First-principles data

## one Na atom on a free-standing trigonal-prismatic (1H) WS2 monolayer missing one S atom from its upper face
HSE06+rVV10 on r2SCAN+rVV10 geometries results
remark: the same calculation in r2SCAN+rVV10 missed its lab check
binding energy at the most stable site, relative to the free atom (positive = bound): 2.21 eV
energy at the top of the pass-through barrier, relative to the atom far from the sheet: 6.42 eV
lowest-energy-site energy with respect to an adatom on the pristine monolayer: -1.25 eV
ΔETS for passing through the sheet (ref. adatom on pristine sheet): 7.38 eV

## amorphous multicomponent oxide with In, Ga and Zn cations in a mole ratio of 5:1:3, O atom (bonded to 2 In and 2 Zn; 3.17 Å from the defect) at interstitial H (charge -1; as H on metal; nearest metals Zn at 1.7 Å, In at 1.9 Å, In at 2.9 Å, Zn at 3.1 Å and In at 3.5 Å)
r²SCAN results
remark: not checked against measurements; a learned potential made the glass; usually not the lowest form at this charge; includes a lasting rearrangement of the glass; without the cell's charged background, about 0.2 eV higher per unit of positive charge; with the core hole its sign may differ
initial-state O 1s core-level shift (CLS) from the mean O binding energy in the defect-free film: -0.05 eV
initial-state contribution to the O 1s binding energy shift, referenced to the same atom with no defect present: 0.26 eV

## CaSi2 (calcium disilicide) (R-3m, no. 166), Ca-on-Si antisite defect, site of multiplicity 6 and symmetry 3m, lowest such form found
PBEsol + dilute-defect thermodynamics with r2SCAN vibrations results
remark: not checked against measurements
base-10 logarithm of the equilibrium number of defects per lattice site at 400 °C in the stoichiometric compound: -28.3
base-10 logarithm of the equilibrium number of defects per lattice site at 400 °C in off-stoichiometric material with 0.2 at.% excess calcium: -13.5
base-10 logarithm of the equilibrium number of defects per lattice site at 400 °C in off-stoichiometric material with 0.2 at.% excess silicon: -33.8

## a 4-layer stack of H-MoTe2 in AbA CaC AbA BcB stacking, sites lettered from the bottom, anions in capitals
LDA results
remark: not checked against measurements
difference in mean electrostatic potential at the atomic sites (layer 2 minus layer 1, counted from the bottom): 75.5 mV
difference in mean electrostatic potential at the atomic sites (layer 3 minus layer 2, counted from the bottom): -65.1 mV
difference in mean electrostatic potential at the atomic sites (layer 4 minus layer 3, counted from the bottom): -79.6 mV